Calculated properties

ordered ZnTe0.5Se0.5 (space group Cm, monoclinic), (30-1) slab, top layer Zn3Te2Se2, then Zn, from the bulk band edges by HSE06 -> VBM depth below vacuum 5.77 eV
KYW2O8 (space group C2/c), (110) surface, ending in O over 2 O, from the bulk band edges by HSE06 -> VBM depth below vacuum 8.04 eV
LaCrSe3 (space group Pnma), (001) surface, ending in Se over La, from the bulk band edges by r²SCAN -> VBM depth below vacuum 4.49 eV
BiAuCl6 (space group P-1, triclinic), (101) slab, top layer Cl (out of 4 Cl), then Cl, Cl, 3 Cl (out of 4 Cl) and Cl, from the bulk band edges by r2SCAN+rVV10 -> VBM depth below vacuum 8.33 eV
CaPtF6 (space group P-31c, trigonal), (11-20) slab, top layer F, then 2 F, from the bulk band edges by r²SCAN -> VBM depth below vacuum 8.15 eV
Ba3TeS2 (space group P-3m1, trigonal), (10-10) slab, top layer Ba (out of BaS), then S (out of BaS) and BaTe, from the bulk band edges by HSE06 -> VBM depth below vacuum 2.68 eV
GaCrNbO6 (space group P42nm), (100) surface, ending in 3 O over GaCrNb, from the bulk band edges by r²SCAN -> VBM depth below vacuum 6.93 eV
C7H12AgNO3S (space group C2, monoclinic), (100) slab, top layer H, then C, half a plane of H, Ag, S and H, from the bulk band edges by r2SCAN+rVV10 -> VBM depth below vacuum 4.71 eV